DFT results

| Formula | Case | Functional | Remark | Result |
|---|---|---|---|---|
| polar orthorhombic ZrO<sub>2</sub> (space group 29) with cation-site Mg at 3.12% and compensating O vacancies on 1.56% of the O sublattice | (111) film at 0% biaxial strain, one quasi-random Zr31MgO63 cell, uniform polarization reversal with the polar and spacer layers swapping roles | r2SCAN+rVV10 | - | cell volume per cation at the saddle point 33.98 Å³; computed electronic band gap (at the transition state) 4.25 eV |
| polar orthorhombic Hf<sub>0.5</sub>Zr<sub>0.5</sub>O<sub>2</sub> (space group 29) with cation-site Sc at 6.25% and compensating O vacancies on 1.56% of the O sublattice | clamped to the polar phase's (111) plane at -2% biaxial strain, in its own lowest orientation, one quasi-random Hf15Zr15Sc2O63 cell | r2SCAN+rVV10 | - | volume per cation 32.76 Å³; mean in-plane stress (tensile positive) -8.1 GPa |
| La-doped tetragonal (P42/nmc) ZrO<sub>2</sub> with La on 12.5% of cation sites and compensating vacancies on 3.12% of O sites | clamped to the polar phase's (111) plane at +2% biaxial strain, in its own lowest orientation, one quasi-random Zr28La4O62 cell | r2SCAN+rVV10 | the tetragonal cell is distorted, and is tetragonal only on average | volume per cation 35.64 Å³; mean in-plane stress (tensile positive) 4.3 GPa |
| layered hexagonal (held flat) Al0.83Sc0.17N with La on 12.5% of the cation sites | stress-free, one quasi-random Al34Sc8La6N48 cell | r2SCAN+rVV10 | - | volume per cation 23.27 Å³; ratio of lattice constants c/a 1.242 |